Computed values

CHf2N (R-3m) / r2SCAN meta-GGA / volume per atom 12.1 Å³/atom